Calculated properties

| Crystal | Symmetry | System | Functional | Shortest Ar-N distance [Å] | Shortest Ar-Ti distance [Å] | Distance of Ar from the nearest ideal Ti site (a vacated one) [Å] |
|---|---|---|---|---|---|---|
| TiN | Fm-3m | Ar bound to the Ti vacancy, 6 N and 12 Ti around the argon atom | r²SCAN | 2.39 | 2.99 | 0.00 |